- Si0.5Ge0.5(100) surface with OH on the Si atom and H on the Ge atom of every dimer, on alternating sides of the dimer row, etch step (*Ge)(*GeH)(*Si)Si(OH) + H2O(g) + H2O(g) → (*GeH)(*Si)Si(OH)2 + *GeH + H2O(g) (H2O breaking the Si-Ge back bond, with a second H2O as the proton's relay), 1.22 nm² surface cell, reaction at Si breaking its 2.39 Å bond, initial-state bond distances 1.66 Å (O), 2.36 Å (Si), 2.39 Å (Ge) and 2.47 Å (Ge): transition-state theory on RPBE//r2SCAN+rVV10 (remark: r2SCAN+rVV10 missed its lab check on barriers; a higher saddle may lie on the way; a lower path may exist; one random arrangement of the alloy) log10 of the rate constant of crossing the barrier in s⁻¹ (from the adsorbed state, 25 °C) -20.5, log10 of the rate constant of crossing the barrier in s⁻¹ (from the adsorbed state, 250 °C) -7.0, log10 of the rate constant of crossing the barrier in s⁻¹ (from the adsorbed state, 600 °C) 0.1
- coherent epitaxial Co film on Au(110): DFT-PBEsol (remark: the same calculation in r2SCAN+rVV10 missed its lab check on wetting; a layer relaxed to another structure in this method; includes a change of the substrate itself; a form with a torn or sheared substrate is lower) energy per atom to bury the first monolayer under the substrate's top layer -0.11 eV
- the aqueous cleavage of the Si-N bond of Si(OH)3-NH2 (a cluster model of silicon nitride) by water (helped by H3PO4), 3 further explicit waters, etchant at 1 mol/L, associative path: ωB97M-V/SMD//B3LYP-D4 (remark: this method missed its lab check; in ωB97M-V/SMD it lies below a neighboring minimum, so is no barrier from that side) Gibbs energy of the second transition state relative to the separated reactants (H transfer, 25 °C) -5.4 kJ/mol
- dissociation of adsorbed BH2OC(CH3)(CHC(CH3)(O)) into acac* and BH2* on Cu(111), acac: acetylacetonate: RPBE//rev-vdW-DF2 energy of the transition state relative to the gas-phase reactant 2.26 eV
- gaseous GeH3Ph, name: phenylgermane: ωB97M-V without VV10//ωB97X-D3(BJ) dipole moment 0.73 D
- amorphous SiOCN network in which 11% of the atoms are hydrogen (simulation cell Si40O40N18C10H14), reaction Si-O + HF → Si-F + H-O of one molecule with one Si-O bond, selected typical bond: 1.62 Å, target Si coordination: 3 O and 1 N, leaving O coordination: 2 Si, bond angle at that O: 120°, reported for the transition state: r2SCAN+rVV10 (remark: the glass is a bond-switching model; the attacked bond doesn't fully break; a higher saddle may lie on the way) imaginary wavenumber with the rest of the glass held still 265 cm-1, distance from the attacked Si to the leaving O 1.74 Å, distance from the attacked Si to the molecule's F 2.02 Å, distance from the molecule's F to the transferred H 1.38 Å, distance from the leaving O to the transferred H 1.06 Å
- BPSG (Si28B6P4O75 model, Si:B:P = 14:3:2), one Ar atom, most stable location in one simulation box, center-to-nearest-atom distance in undisturbed glass: 2.93 Å, shortest contact: Ar···O 3.09 Å: r2SCAN on r2SCAN+rVV10 geometries (remark: not checked against measurements; the glass is a bond-switching model) solution energy (from the free gas, negative if bound) 0.03 eV
- Co (Fm-3m), isolated 1 nm thick (111) slab, 5 ML, T = 300 K, I ∥ [10-1]: RPBE on rescaled PBEsol geometries (remark: not checked against measurements; a lower magnetic state may have been missed) ballistic conductance per width 16.9 G₀/nm, ballistic conductance per cross-sectional area 1.28 ×10¹⁵ S/m², ratio to the bulk's ballistic conductance per area 0.802, ratio to the bulk's conductivity (at the same constant relaxation time) 0.804, share of the ballistic conductance in the majority spin channel 42 %
- hydroxyl-terminated bixbyite In2O3(111) with 3.4 bridging OH groups per square nanometer, band of the O-H stretch of OH bonded to two In (3 modes per cell), simulation cell of 1.8 nm²: rev-vdW-DF2 (remark: such values missed their lab check in r2SCAN+rVV10) harmonic wavenumber (intensity-weighted mean) 3668 cm-1
- H-terminated Si(110) (one H per top Si atom) with 0.8 HF per nm² adsorbed, cell area 1.25 nm²: r2SCAN+rVV10 (remark: a rebuilt layer, which a real surface needn't reach) number of broken back bonds in the cell 1
- Ni-doped tetragonal (P42/nmc) HfO2 with Ni on 3.12% of cation sites and compensating vacancies on 1.56% of O sites, zero pressure, one Hf31NiO63 SQS: r2SCAN+rVV10 (remark: the tetragonal cell is distorted, and is tetragonal only on average; the atoms moved further after the cell was relaxed, which leaves some stress) density 10.400 g/cm³
- a free-standing (112) film of 10 cation layers cut from tetragonal (P42/nmc) Hf0.5Zr0.5O2, indexed on a 3.6 × 3.6 × 5.2 Å cell, Hf and Zr in alternate planes, bare: r2SCAN+rVV10 (remark: not checked against measurements; it may have no barrier to the lower form; only metastable) mean bond length in cation layer 1 (counted from the surface, mean of both faces) 2.076 Å, mean bond length in cation layer 2 (counted from the surface, mean of both faces) 2.100 Å, mean bond length in cation layer 3 (counted from the surface, mean of both faces) 2.142 Å, mean bond length in cation layer 4 (counted from the surface, mean of both faces) 2.135 Å, mean bond length in cation layer 5 (counted from the surface, mean of both faces) 2.143 Å
- aqueous [CrCl4(H2O)2]⁻ ion, octahedral quartet, three unpaired electrons: ωB97M-V/SMD//B3LYP-D4 with no outer waters lowest Wiberg bond order from Cr to Cl 0.49, highest Wiberg bond order from Cr to Cl 0.59, Wiberg bond order from Cr to water 0.25
- Ca4Rh3H12 (Im-3m), r²SCAN geometry: PBEsol + Boltzmann transport with a constant relaxation time (remark: the same calculation in r2SCAN missed its lab check on Hall coefficients for a constant mean free path; the mean Hall coefficient's sign depends on the scattering that is assumed) ordinary weak-field Hall coefficient at 295 K (negative if electron-like) 0.409 ×10⁻¹⁰ m³/C
- neutral hydrolysis of the Si-O bond in the silicon oxynitride cluster model Si(NH2)2(OH)-OSiH3 in water, 3 additional explicit water molecules, pure water, associative mechanism: PBE0-D3(BJ)/SMD//B3LYP-D4 (remark: this method missed its lab check) Gibbs energy of the third intermediate relative to the separated reactants (adduct, 25 °C) -21.4 kJ/mol, Gibbs energy of the fourth transition state relative to the separated reactants (Si-O breaks, 25 °C) 31.9 kJ/mol, Gibbs energy of the product complex relative to the separated reactants (25 °C) -25.7 kJ/mol
- gaseous WCl4: ωB97M(2)//PBE0-D3(BJ) energy of the broken-symmetry singlet relative to the triplet 29.0 kJ/mol
- gaseous Hf(MeCp)I3: PBE0-D3(BJ) dipole moment 4.36 D, HOMO energy -7.18 eV, calculated HOMO-LUMO gap 5.01 eV, zero-point energy 300.4 kJ/mol, standard entropy at 298 K 508 J/(mol K), harmonic wavenumber of the strongest infrared band 842 cm-1
- single Cl_Si defect 4.6 Å beneath the Si-terminated NiSi2(111) surface: BEEF-vdW on rescaled rev-vdW-DF2 geometries (remark: the same calculation in rev-vdW-DF2 missed its lab check on pure metals) substitution energy (Cl taken from gaseous HCl minus ½ H2, Si returned to solid Si) 3.13 eV
- amorphous In-Ga-Zn oxide (In:Ga:Zn = 3:1:2), Zn atom (neighbours O at 1.94, 1.96, 2.11 and 2.18 Å; H at 1.78 Å; nearest metal Ga at 3.00 Å; 1.77 Å from the defect) at an O vacancy holding one H (charge +1; as H on metal; the missing O was bonded to 2 In, 1 Ga and 1 Zn; nearest metals Zn at 1.8 Å, In at 2.0 Å, In at 2.1 Å, Ga at 2.8 Å and Ga at 3.5 Å): DFT-r2SCAN (remark: such values missed their lab check; a learned potential made the glass) quadrupole coupling C_Q of ⁶⁷Zn -19.1 MHz, field-gradient asymmetry η 0.55
- F-43m SiGe host with aluminum incorporated at 3.7% of the silicon lattice positions (8.7×10²⁰ cm⁻³), ordered alloy, periodic dopants in charge state q = 0, undoped lattice parameters from r2SCAN, w/o SOC: DFT-r2SCAN (remark: not checked against measurements) shift of the valence band edge on doping (aligned at the host's cores) 0.128 eV, spectral weight kept by the valence band edge 94 %, share of the valence band edge on Al 2.7 %, shift of the conduction band edge on doping (aligned at the host's cores) 0.063 eV, spectral weight kept by the conduction band edge 99 %, share of the conduction band edge on Al 1.0 %
- amorphous In-Ga-Zn-O (In:Ga:Zn = 2:1:3), O atom (bonded to 1 In and 3 Zn; 3.28 Å from the defect) at interstitial H (charge +1; as a hydroxyl; nearest metals Zn at 2.3 Å, In at 2.3 Å, Zn at 2.4 Å, Ga at 2.7 Å and Zn at 3.0 Å): LAK on r2SCAN geometries (remark: such values missed their lab check; a learned potential made the glass) quadrupole coupling C_Q of ¹⁷O -2.55 MHz
- the gas-phase dissociative electron attachment e⁻ + InI3 → InI2 + I⁻: r2SCAN-D4//ωB97X-D3(BJ) (remark: not checked against measurements) thermochemical threshold energy at 0 K -0.51 eV
- reaction Al(N(CH3)2)2* + TiCpCl3* → Al(N(CH3)2)2Cl* + TiCpCl2* on Al-terminated γ-TiAl(110): rev-vdW-DF2 (remark: this method missed its lab check; close to its periodic image, so may depend on the cell's size; a lower minimum lies just before the saddle; the top lies below the separated reactants or products) activation barrier from the separately adsorbed reactants -0.32 eV
- HCl on Si-H-terminated α-cristobalite SiO2(101) (4.9 Si-H per nm²), associative (non-dissociative) adsorption at 0.61 nm⁻²: RPA+rSE@PBEsol//r2SCAN+rVV10 (remark: not checked against measurements) adsorption energy (negative if bound) -0.24 eV